Simulation summary

1. Zr2TiPd5 [I4/mmm]: GGA-PBEsol (remark: doubtful: the cell and its end members may not have kept one structure) enthalpy of mixing ΔH_mix from the P4/mmm end members Ti3Pd5 and Zr3Pd5 5.130 meV/atom
2. Zr5TiPd10 [I4mm]: HSE (remark: doubtful: it includes the strain energy of another functional's geometry) enthalpy of mixing ΔH_mix from the P4/mmm end members Ti3Pd5 and Zr3Pd5 5.417 meV/atom
3. ZrTi2Pd5 [Imm2]: GGA-PBEsol (remark: doubtful: the cell and its end members may not have kept one structure) enthalpy of mixing ΔH_mix from the P4/mmm end members Ti3Pd5 and Zr3Pd5 11.83 meV/atom